CS2 (Cmce, no. 64), pressurized to 1 GPa by PET-MAD-S 1.6+D3(BJ) (machine-learned potential) => volume 22.3 Å³ per atom
TiWAl6 (C2/m, no. 12) by r²SCAN => mean distance from the W site to its 12 nearest neighbours 2.784 Å
FeGe2F6 (P-1), -3% biaxial strain in the (001) plane, other dimensions held by PBEsol+DMFT => largest lasting moment of a d shell in the paramagnet 3.913 μB, largest instantaneous moment of a d shell 3.924 μB
RuNi2Cu2Al5 (P4mm) by optB88-vdW => density of states within about 0.2 eV of the Fermi level 0.272 states/eV per atom
β-acetonitrile (C2H3N), pressurized to 1 GPa by HSE06+D3 => longest distance from N to its first shell of neighbours 1.154 Å, change in volume -7.720 %
anti-ThCr2Si2-type Dy2BiO2, pressurized to 5 GPa by EV93 => net magnetic moment 1.97 μB per atom
Lu2CN2O2 (P63/mmc, no. 194), constrained to the In2CN2O2 lattice by SCAN => computed smallest direct gap 4.355 eV
NiAs-type NbS (P63/mmc, no. 194) by PBEsol+DMFT => largest lasting moment of a d shell in the paramagnet 0.136 μB, largest instantaneous moment of a d shell 1.694 μB, mass enhancement of the quasiparticles 1.126
CsErS2 (P63/mmc) by HSE06 (remark: not the ground state) => net magnetic moment 0.75 μB per atom
tetragonal AgGaS2, under biaxial strain of -1.6% in the (100) plane by PBEsol => hole mass (harmonic mean over directions) 0.364 m_e, energy relative to the unstrained cell 2.341 meV/atom, mean in-plane stress, positive in tension -1.055 GPa
Cd3Zn3S4Se2 (C2/m, no. 12) by MACE-MPA-0+D3(BJ) (machine-learned potential) => formation energy -0.57 eV per atom
BaSrCd2 (R3m, no. 160), constrained to the BaSrZn2 lattice by HSE06 => computed band gap 0.00 eV